DFT results

Within HSE06+D3(BJ)//r2SCAN+rVV10, a single Au adatom on α-cristobalite SiO2(101) with 2.4 OSiMe3 and 2.4 OH per nm² (unreacted adsorbed state) (remark: the same calculation in r2SCAN+rVV10 missed its lab check; may include a change of the surface itself; an atom lies within the surface) is found to have an energy released on adsorbing a free atom from vacuum (positive if exothermic) of 0.52 eV.
Within r2SCAN+rVV10, Mn_2 on hydroxylated monoclinic HfO2(-111) (2.3 terminal, 2.3 bridging OH per nm²) (energetically best mounded or standing shape) (remark: its magnetic state differs between methods) is found to have a minimum Mn–Mn distance within the cluster of 2.91 angstrom, a shortest bond length to surface H of 2.18 angstrom, a net Bader charge of the cluster of 0.41 e, a total Hirshfeld spin moment of the cluster of 10.2 Bohr magnetons and an adhesion energy relative to the free cluster frozen in its supported geometry (positive = bound) of 1.21 eV.